{"formula": "Ba2CoTaO6", "sg": "Immm", "xc": "r2SCAN+U", "net spin moment [μ_B/atom]": 0.00}
{"formula": "orthorhombic Ba2P2O7", "xc": "DFT-r2SCAN", "CBM effective mass [m₀]": 0.58}